Compound & Space group & Functional & Result \\
\hline
Y2GaSi3 & Imm2 & DFT-r2SCAN & maximum ρλ over the transport axes 21.7 ×10⁻¹⁶ Ω m² \\
In₃La₂Pd₂ & C2/m, no. 12 & DFT-r2SCAN & R(450 nm) 50 %; R(550 nm) 55 %; R(633 nm) 60 %; R(650 nm) 60 % \\